Simulation summary

* LaTiAg6 (C2/m): r2SCAN magnetic moment per atom 0.0 μB/atom
* monoclinic dicalcium silicate (C2/c, #15): r2SCAN magnetic moment per atom 0.0 μB/atom
* monoclinic Li5SiP3 (P2_1/c, #14): HSE06 magnetic moment per atom 0.0 μB/atom
* cubic CaIn (Pm-3m, #221): r2SCAN magnetic moment per atom 0.0 μB/atom